Computed values

r2SCAN+rVV10 run on wurtzite CoO(0001) with 5.7 bridging OH per nm² (a model of native cobalt oxide), reaction [C5H7O2]* + MoO2Cl2 → Cl* + [C5H7O2]MoO2Cl* at a full inhibitor layer of acetylacetone (enol) (bound by Hacac + OH* → C5H7O2* + H2O; 2.8 per nm²), less one molecule per cell,, 1.40 nm² cell finished: Bader charge of the reacting Co atom at the transition state = 1.35 e, Bader charge of the reacting O atom at the transition state = -1.24 e, Bader charge of the reacting Mo atom at the transition state = 2.59 e, Bader charge of the reacting Cl atom at the transition state = -0.66 e